According to r2SCAN+rVV10, Si3B18As8Se (space group P321) has an E_form of -0.13 eV/atom.

At the PBE level, FeF4 (space group R-3) shows an E_form of -1.92 eV/atom.

According to r²SCAN, Ra2BaWO6 (space group C2/m, No. 12) has an E_form of -2.86 eV/atom.

According to PBE, PrOBr (space group P4/nmm, No. 129) has an E_form of -2.82 eV/atom.

According to r²SCAN, Sr3Os2Tc2O12 (space group R32) has an E_form of -2.04 eV/atom.

According to r2SCAN+D3, GdSeS (space group Cmce, No. 64) has an E_form of -1.85 eV/atom.

At the PBE level, Ti2NbB6 (space group P6/mmm) shows an E_form of -0.96 eV/atom.

According to r2SCAN+U, Na2FeTeO6 (space group R3, No. 146) has an E_form of -1.56 eV/atom.

At the r²SCAN level, LiSi2BN4 (space group Pc) shows an E_form of -1.16 eV/atom.

At the r²SCAN level, Pd5Ag2ZnSn2 (space group I4/m) shows an E_form of -0.41 eV/atom.

According to r2SCAN+U, Ag3CoF6 (space group C2/m, No. 12) has an E_form of -1.59 eV/atom.

According to r²SCAN, Sc5InAl2O12 (space group P1, No. 1) has an E_form of -3.46 eV/atom.

At the r2SCAN+U level, CuCdFe4O8 (space group Cm, No. 8) shows an E_form of -1.47 eV/atom.

At the r2SCAN+rVV10 level, GaSi6P (space group I-4, No. 82) shows an E_form of -0.02 eV/atom.

According to HSE06+D3, BaLa2SBr4 (space group I4/mcm) has an E_form of -2.21 eV/atom.

At the r2SCAN+U level, spinel LiCoNbO4 shows an E_form of -2.42 eV/atom.

At the r2SCANh level, LaTiO3Cl (space group C2/m, No. 12) shows an E_form of -3.44 eV/atom.

At the PBE level, Ti2Ni5Pd (space group Cmcm, No. 63) shows an E_form of -0.48 eV/atom.

According to r2SCAN+rVV10, CdI2-type NiO2 has an E_form of -0.93 eV/atom.

According to r²SCAN, Ca2InRuO6 (space group C2/m, No. 12) has an E_form of -2.20 eV/atom.

According to r²SCAN, FeP2O7 (space group P2_1, No. 4) has an E_form of -2.00 eV/atom.

At the HSE06 level, NaBaPdH3 (space group P6_3/mmc, No. 194) shows an E_form of -0.51 eV/atom.

At the r²SCAN level, NaGdHg2O4 (space group C2/c, No. 15) shows an E_form of -1.72 eV/atom.

At the r²SCAN level, MgTa2O4 (space group Pnnm, No. 58) shows an E_form of -2.72 eV/atom.

At the r2SCAN+rVV10 level, CdAsBr2 (space group P-3m1) shows an E_form of -0.74 eV/atom.

According to r²SCAN, CsRbZrF6 (space group F-43m, No. 216) has an E_form of -3.64 eV/atom.

At the r²SCAN level, CaAuSn (space group Pnma, No. 62) shows an E_form of -0.79 eV/atom.

At the r²SCAN level, Y2NiIr (space group Pmc2_1, No. 26) (spin-paired calculation) shows an E_form of -0.65 eV/atom.

At the r²SCAN level, Mn3NiN (space group P4/mmm) shows an E_form of -0.25 eV/atom.

According to r²SCAN, W6Co6As (space group R-3m, No. 166) has an E_form of 0.04 eV/atom.

According to r2SCAN+rVV10, As2O3 (space group R3m, No. 160) has an E_form of -1.22 eV/atom. Experimentally, As2O3 (phase not stated) has a formation enthalpy of -657 kJ/mol (298 K).

According to r²SCAN, In2O2(CN2) (space group P2/m, No. 10) has an E_form of -0.75 eV/atom.